r2SCAN meta-GGA run on CsRh₈Si₈ (No. 83) finished: volumetric mass density = 6.73 g/cm³, E_hull (compound itself excluded from the hull) = 389 meV atom⁻¹, E_coh per atom = 5.20 eV atom⁻¹, Fermi-level density of states = 0.54 per eV per atom
r2SCAN+U run on Rb₂CrO₄ (No. 62) finished: volumetric mass density = 3.68 g/cm³, E_hull (compound itself excluded from the hull) = -183 meV atom⁻¹ [measured: density 3.518 g/cm³ (orthorhombic)]